According to PET-OMAD-S+D3(BJ) (machine-learned potential), C6H16Al2Cl4N2 in P-1 has a minimum optical phonon frequency ω_min at the Γ point (imaginary modes negative) of 43.02 cm^-1.